a single Mo_Si defect in the first atomic layer of Co/Si-terminated CoSi(100) was studied in RPBE on rescaled rev-vdW-DF2 geometries (remark: the same calculation in rev-vdW-DF2 missed its lab check on pure metals; the clean slab may be magnetic), where its substitutional formation energy E_form (Mo supplied by solid molybdenum, Si removed to solid silicon) equals 1.88 eV.
Ta on Ti's site in amorphous Ti42Si8N50 (mean over sites) was studied in PBEsol on r2SCAN geometries (remark: not checked against measurements; a learned potential made the glass), where its substitutional formation energy referenced to bulk Ta and bulk Ti equals 1.11 eV.
the (111) face of iridium with one gallium atom incorporated substitutionally in its first atomic layer was studied in rev-vdW-DF2 (remark: this method missed its lab check on pure metals), where its substitutional impurity formation energy (μ_Ga set by gaseous GaH3 minus 3/2 H2, μ_Ir by bulk solid Ir) equals -2.73 eV and its energy of the impurity at this site relative to the same kind of site 4.4 Å deep (negative means more stable here) equals -1.13 eV.
Within r2SCAN+rVV10 on rescaled rev-vdW-DF2 geometries, Ti in place of one Nb atom 1.2 Å below the Si-terminated NbSi2(10-12) surface (remark: the same calculation in rev-vdW-DF2 missed its lab check on pure metals) is found to have a substitutional formation energy E_form (Ti supplied by solid titanium, Nb removed to solid niobium) of -0.06 eV and an energy of the impurity at this site relative to the same kind of site 4.1 Å deep (negative means more stable here) of -0.17 eV.
the Al-terminated RuAl(100) slab with Cl substituted at one Al site 2.8 Å below the surface was studied in RPBE on rescaled rev-vdW-DF2 geometries (remark: the same calculation in rev-vdW-DF2 missed its lab check on pure metals), where its substitution energy of Cl for Al (Cl referenced to gas-phase HCl minus ½ H2, Al to solid Al) equals 5.13 eV and its energy of the impurity at this site relative to the same kind of site 5.8 Å deep (negative means more stable here) equals -0.30 eV.
Within RPBE on rescaled rev-vdW-DF2 geometries, the Rh_Al defect 2.2 Å beneath the Al/Ir-terminated (110) surface of IrAl (remark: the same calculation in rev-vdW-DF2 missed its lab check on pure metals) is found to have a substitutional formation energy E_form (Rh supplied by solid rhodium, Al removed to solid aluminum) of 2.94 eV and an energy of the impurity at this site relative to the same kind of site 4.4 Å deep (negative means more stable here) of -0.35 eV.
one tantalum atom incorporated in delta-phase Ni2Si at the silicon lattice site 0.6 Å below the (100) surface terminated by nickel (shortest axis b, longest axis c) was studied in BEEF-vdW on rescaled rev-vdW-DF2 geometries (remark: the same calculation in rev-vdW-DF2 missed its lab check on pure metals; the clean slab may be magnetic), where its substitutional formation energy E_form (Ta supplied by solid tantalum, Si removed to solid silicon) equals 1.69 eV.
Sb in place of one Mo atom in the top plane of the stepped Mo(321) surface was studied in RPBE on rescaled rev-vdW-DF2 geometries (remark: the same calculation in rev-vdW-DF2 missed its lab check on pure metals), where its substitutional impurity formation energy (μ_Sb set by gaseous SbH3 minus 3/2 H2, μ_Mo by bulk solid Mo) equals -3.36 eV and its energy of the impurity at this site relative to the same kind of site 4.0 Å deep (negative means more stable here) equals -3.28 eV.